MgCo2Sn2S2 in C2/m, -4.5% biaxial strain in the (001) plane, other dimensions held by PBE => average nearest-neighbor distance ⟨dNN⟩ 2.382 Å, shortest bond length from Sn to its first coordination sphere 2.625 Å, d_max from Sn to its first coordination shell 2.969 Å